Simulation summary

formula	space group	case	theory	remark	surface energy [J m⁻²]
Ga2AlBAs4(010) surface	Cm	5.7 Å thick	HSE	-	0.73
Sr3InAlSi2(010) surface	Imm2	11.9 Å thick	SOGGA	doubtful: it includes the strain energy of another functional's geometry	0.89
Pb3Sn2S4Se(100) surface	I4mm	6.2 Å thick	optB88-vdW	doubtful: it includes the strain energy of another functional's geometry	0.55
ordered Cd0.6Hg0.4S0.8Se0.2(100) surface	I-4m2	8.3 Å thick	GGA-PBEsol	-	0.32
hcp Ba(0001) surface	-	10.7 Å thick	GGA-PBEsol	-	0.37
ordered K0.4Li0.6Br(010) surface	C2/m	4.2 Å thick	GGA-PBEsol	-	0.18
AgZnVO4	I-4	(100) surface, 12.6 Å film	PBEsol+U	doubtful: it includes the strain energy of another functional's geometry	0.55
Ti3Ru2Au(101) surface	P4/mmm	11.6 Å thick	WC	doubtful: it includes the strain energy of another functional's geometry	2.36
MgLa2P2	P4/mbm	(100) surface, 11.5 Å film	r2SCAN+SOC	doubtful: it includes the strain energy of another functional's geometry	1.54
Nb3Ru	Immm	(100) surface, 9.6 Å film	r²SCAN	-	2.86
Ti5AlPb2(101) surface	I4/mcm	11.6 Å thick	r2SCAN+SOC	doubtful: it includes the strain energy of another functional's geometry	1.61
BaIr2As2	I4/mmm	(101) surface, 15.4 Å film	r2SCAN+D3(BJ)-ATM+SOC	doubtful: it includes the strain energy of another functional's geometry	1.03
Sr2ScO3Cl(100) surface	P4/nmm	4.1 Å thick	r²SCAN	-	0.75
AuAg3(001) surface	Cmcm	7.1 Å thick	EAM (force field)	-	0.93
CuGe2P3(010) surface	Cc	11.3 Å thick	GGA-PBEsol	-	0.90
V4Cr5(100) surface	I4/mmm	8.6 Å thick	DFT-LDA	doubtful: it includes the strain energy of another functional's geometry	4.03
CuHgInTe3	Cm	(010) surface, 8.9 Å film	r2SCAN+D3(BJ)-ATM+SOC	doubtful: it includes the strain energy of another functional's geometry	0.36
ScNbN2(11-20) surface	P63/mmc	4.6 Å thick	MACE-MPA-0 (machine-learned potential)	-	2.35
Sc5Rh6Ga(001) surface	Immm	20.0 Å thick	r²SCAN	-	1.88
Rh5Ge2Si(100) surface	Pbam	10.7 Å thick	r²SCAN	-	1.68
CaAlSi(100) surface	I41md	12.6 Å thick	r2SCAN+D3(BJ)	doubtful: it includes the strain energy of another functional's geometry	1.14
MoPt5(010) surface	Cmmm	5.9 Å thick	GGA-PBEsol	-	2.00
LaYO3(10-11) surface	P6/mmm	12.1 Å thick	HSE	-	0.73
YWN3(001) surface	Cmcm	6.0 Å thick	GGA-PBEsol	-	1.10
MoPd12	Im-3	(001) surface, 7.3 Å film	PET-OMat-S (machine-learned potential)	-	1.54
HfPd2Ag(110) surface	P4/mmm	12.0 Å thick	WC	doubtful: it includes the strain energy of another functional's geometry	1.55
Mg3PtPd(001) surface	Cmcm	9.1 Å thick	r2SCAN+SOC	doubtful: it includes the strain energy of another functional's geometry	1.15
Pb3CdSnS5(11-20) surface	R3m	6.1 Å thick	MACE-MPA-0 (machine-learned potential)	-	0.33
MgMo2Si2	P4/mbm	(100) surface, 6.6 Å film	TM	doubtful: it includes the strain energy of another functional's geometry	2.85
La2CoSi(11-20) surface	R3m	8.1 Å thick	SevenNet-l3i5 (machine-learned potential)	-	0.90
V4CrMn(110) surface	P4/mmm	4.1 Å thick	GGA-PBEsol	-	3.14
Sr2Pt2In(100) surface	C2/c	19.9 Å thick	vdW-DF3-opt2	doubtful: it includes the strain energy of another functional's geometry	0.95